First-principles data

[GGA-PBEsol] Sc3B (R-3m): mass density = 3.064 g/cm^3, nearest-neighbor distance averaged over all atoms = 2.606 Å, unit cell dimension a = 3.255 Å, unit cell dimension c = 25.81 Å, average nearest-neighbor distance around B (CN = 6) = 2.390 Å
[GGA-PBEsol] CoNiCuAl3 (Pmma), 2 + 2 superlattice: mass density = 6.080 g/cm^3, nearest-neighbor distance averaged over all atoms = 2.464 Å, unit cell dimension a = 12.30 Å, b = 2.844 Å, unit cell dimension c = 8.188 Å, average nearest-neighbor distance around Ni (CN = 8) = 2.492 Å